Within PBEsol, triclinic CdZrPbO₅ (P1̄) is found to have a heat of formation of -1.84 eV atom⁻¹. Within PBEsol, CuGaSeS (Cc) is found to have a heat of formation of -0.53 eV atom⁻¹. orthorhombic WNbSiN (Pmm2) was studied in optB88-vdW, where its heat of formation equals -0.32 eV atom⁻¹. Within PBEsol, ZrMoN2 (Amm2) is found to have a heat of formation of -1.12 eV atom⁻¹. Hf3Ru2Ni (P4/mmm) was studied in PBEsol, where its heat of formation equals -0.62 eV atom⁻¹. Within r2SCAN, monoclinic Rb₂AuAgSe₂ (C2/m) is found to have a heat of formation of -0.83 eV atom⁻¹. Within vdW-DF2, tetragonal AgCuHgSnS₄ (I4̄) is found to have a heat of formation of -0.34 eV atom⁻¹. orthorhombic Cr₂InB₂ (Cmmm) was studied in rVV10 (remark: doubtful: it includes the strain energy of another functional's geometry), where its heat of formation equals -0.06 eV atom⁻¹. Within r2SCAN, MgBePN3 (Cm) is found to have a heat of formation of -1.09 eV atom⁻¹. Within HSE06, trigonal BaCa₃Al₈ (P3m1) (remark: doubtful: it includes the strain energy of another functional's geometry) is found to have a heat of formation of -0.27 eV atom⁻¹. tetragonal YZrN₂ (P4/mmm) was studied in r2SCAN+D3(BJ), where its heat of formation equals -2.01 eV atom⁻¹. orthorhombic NbNi₂ (Immm) was studied in r2SCAN, where its heat of formation equals -0.22 eV atom⁻¹. orthorhombic SnPb₃S₃Se (Pmmm) was studied in optB88-vdW (remark: doubtful: it includes the strain energy of another functional's geometry), where its heat of formation equals -0.65 eV atom⁻¹. tetragonal Na₂SrSbH (P4/mmm) was studied in SCAN, where its heat of formation equals -0.67 eV atom⁻¹. Within PET-MAD-S 1.6 (machine-learned potential), rhombohedral Nb₂W₅ (R3̄m) is found to have a heat of formation of -0.04 eV atom⁻¹. orthorhombic GaB₄As₄Sb (Imm2) was studied in optPBE-vdW, where its heat of formation equals 0.12 eV atom⁻¹. tetragonal SrAuSi (I4̄m2) was studied in TM, where its heat of formation equals -0.55 eV atom⁻¹. Within OFR2, monoclinic InGa₂AlAs₄ (C2/m) (remark: doubtful: it includes the strain energy of another functional's geometry) is found to have a heat of formation of -0.07 eV atom⁻¹. Within r2SCAN, orthorhombic carbon dioxide (CO₂) (Pna2₁) is found to have a heat of formation of -0.97 eV atom⁻¹. cubic ScCuIn (F4̄3m) was studied in optB88-vdW, where its heat of formation equals -0.25 eV atom⁻¹. Within PBEsol, trigonal Zn₆SeO₅ (P31m) is found to have a heat of formation of -1.28 eV atom⁻¹. Experiment gives CaHg2 (phase not stated) a formation enthalpy of -169 kJ/mol (298 K, Knudsen effusion mass spectrometry). orthorhombic CaHg₂ (Imma) was studied in LDA (remark: doubtful: it includes the strain energy of another functional's geometry), where its heat of formation equals -0.61 eV atom⁻¹. Si4As7N (R3) was studied in PBEsol, where its heat of formation equals 0.05 eV atom⁻¹. Within SOGGA11, CaRuCuSi2 (I-4m2) is found to have a heat of formation of -0.51 eV atom⁻¹. tetragonal HfMoCu (P4/nmm) was studied in AM05, where its heat of formation equals -0.15 eV atom⁻¹. tetragonal Mg₂GeSe₄ (I4̄2m) was studied in r2SCAN, where its heat of formation equals -0.95 eV atom⁻¹. tetragonal V₂Sn (I4/mmm) was studied in OFR2, where its heat of formation equals -0.09 eV atom⁻¹. ZrSnS2Se2 (Cm) was studied in GAM (remark: doubtful: it includes the strain energy of another functional's geometry), where its heat of formation equals -0.54 eV atom⁻¹. Within r2SCAN, orthorhombic SrInAgSe₃ (Cmcm) is found to have a heat of formation of -1.02 eV atom⁻¹. monoclinic Sc₅GaN₆ (P2/m) was studied in MACE-MPA-0 (machine-learned potential), where its heat of formation equals -1.62 eV atom⁻¹. orthorhombic InGa₂P₃ (C222) was studied in PBEsol, where its heat of formation equals -0.32 eV atom⁻¹. rhombohedral Sn₂Si₃ (R3̄m) was studied in BEEF-vdW, where its heat of formation equals 0.17 eV atom⁻¹.